DFT results

Formula; System; Method; Remark; Result
amorphous In-Zn-O with In:Zn = 1:3; "Zn atom (bonded to 4 O; 3.97 Å from the defect) at interstitial H (charge +1; as a hydroxyl; nearest metals Zn at 2.2 Å, Zn at 2.3 Å, In at 2.7 Å, In at 2.8 Å and Zn at 2.9 Å)"; r2SCAN; "such values missed their lab check; a learned potential made the glass"; "⁶⁷Zn NMR quadrupolar coupling parameter C_Q -14.1 MHz; electric field gradient asymmetry parameter 0.45"
amorphous phase of In-Ga-Zn-O with 5:1:3 cation stoichiometry; Zn atom (bonded to 5 O at 1.99 to 2.20 Å), pristine, quenched model 3; HSE06 on r2SCAN geometries; "such values missed their lab check; a learned potential made the glass"; ⁶⁷Zn NMR quadrupolar coupling parameter C_Q 13.0 MHz
amorphous In-Ga-Zn oxide (In:Ga:Zn = 5:1:6); Zn atom (bonded to 4 O at 1.93 to 2.09 Å), defect-free, quenched sample 1; LAK on r2SCAN geometries; "such values missed their lab check; a learned potential made the glass"; ⁶⁷Zn NMR quadrupolar coupling parameter C_Q 10.8 MHz
amorphous In-Ga-Zn oxide (In:Ga:Zn = 1:1:2); "Zn atom (bonded to 4 O; 3.74 Å from the defect) at interstitial H (charge -1; as H on metal; nearest metals Zn at 1.7 Å, Ga at 1.7 Å, Zn at 2.9 Å, Zn at 3.0 Å and In at 3.3 Å)"; HSE06 on r2SCAN geometries; "such values missed their lab check; a learned potential made the glass; usually not the lowest form at this charge; includes a lasting rearrangement of the glass"; ⁶⁷Zn NMR quadrupolar coupling parameter C_Q -16.1 MHz
amorphous phase of In-Ga-Zn-O with 2:1:1 cation stoichiometry; Zn atom (bonded to 4 O at 1.95 to 2.03 Å), pristine, quenched model 4; LAK on r2SCAN geometries; "such values missed their lab check; a learned potential made the glass"; ⁶⁷Zn NMR quadrupolar coupling parameter C_Q -19.7 MHz
amorphous phase of In-Ga-Zn-O with 2:1:2 cation stoichiometry; "Zn atom (bonded to 4 O; 3.60 Å from the defect) at an O vacancy (charge 0; the missing O was bonded to 2 In and 2 Zn; nearest metals Zn at 1.6 Å, Zn at 1.7 Å, In at 1.9 Å, In at 2.6 Å and Ga at 3.4 Å)"; LAK on r2SCAN geometries; "such values missed their lab check; a learned potential made the glass"; ⁶⁷Zn NMR quadrupolar coupling parameter C_Q 10.0 MHz
amorphous Ga-Zn-O with Ga:Zn = 1:5; "Zn atom (bonded to 4 O; 2.88 Å from the defect) at an O vacancy holding two H (charge 0; as two H on metals; the missing O was bonded to 4 Zn; nearest metals Zn at 1.7 Å, Zn at 1.8 Å, Zn at 2.8 Å, Zn at 2.9 Å and Zn at 3.7 Å)"; r2SCAN; "such values missed their lab check; a learned potential made the glass"; "⁶⁷Zn NMR quadrupolar coupling parameter C_Q 37.9 MHz; electric field gradient asymmetry parameter 0.75"
InGaZnO₄ quenched into the amorphous state at 3 K ps⁻¹; "Zn atom (bonded to 4 O; 3.85 Å from the defect) at an O vacancy holding one H (charge +1; as H on metal; the missing O was bonded to 1 In, 1 Ga and 2 Zn; nearest metals Zn at 1.8 Å, In at 2.2 Å, Zn at 2.3 Å, Zn at 3.0 Å and Ga at 3.1 Å)"; HSE06 on r2SCAN geometries; "such values missed their lab check; a learned potential made the glass"; ⁶⁷Zn NMR quadrupolar coupling parameter C_Q -13.2 MHz
amorphous phase of In-Ga-Zn-O with 1:1:4 cation stoichiometry; "Zn atom (bonded to 4 O and 1 H; to 4 O without the defect; 1.87 Å from the defect) at interstitial H (charge -1; as H on metal; nearest metals Zn at 1.6 Å, Zn at 1.9 Å, Zn at 2.6 Å, Zn at 2.8 Å and Zn at 2.9 Å)"; r2SCAN; "such values missed their lab check; a learned potential made the glass; usually not the lowest form at this charge; includes a lasting rearrangement of the glass"; "⁶⁷Zn NMR quadrupolar coupling parameter C_Q 18.2 MHz; electric field gradient asymmetry parameter 0.70"
amorphous Ga-Zn-O with Ga:Zn = 1:1; Zn atom (bonded to 4 O at 1.92 to 2.08 Å), pristine, quenched model 1; r2SCAN; "such values missed their lab check; a learned potential made the glass"; "⁶⁷Zn NMR quadrupolar coupling parameter C_Q 20.4 MHz; electric field gradient asymmetry parameter 0.82"
amorphous phase of In-Ga-Zn-O with 1:3:2 cation stoichiometry; "Zn atom (bonded to 4 O; 2.80 Å from the defect) at an O vacancy holding two H (charge +2; as one H on metal and a hydroxyl; the missing O was bonded to 2 Ga and 1 Zn; nearest metals Ga at 1.7 Å, Zn at 1.9 Å, Ga at 2.5 Å, Ga at 3.1 Å and In at 3.5 Å)"; LAK on r2SCAN geometries; "such values missed their lab check; a learned potential made the glass"; ⁶⁷Zn NMR quadrupolar coupling parameter C_Q -19.7 MHz
amorphous In-Ga-Zn oxide (In:Ga:Zn = 3:1:2); "Zn atom (bonded to 4 O; 3.20 Å from the defect) at an O vacancy holding one H (charge +1; as H on metal; the missing O was bonded to 2 In, 1 Ga and 1 Zn; nearest metals Zn at 2.0 Å, In at 2.1 Å, Ga at 2.3 Å, In at 2.5 Å and Zn at 3.2 Å)"; LAK on r2SCAN geometries; "such values missed their lab check; a learned potential made the glass"; ⁶⁷Zn NMR quadrupolar coupling parameter C_Q -20.5 MHz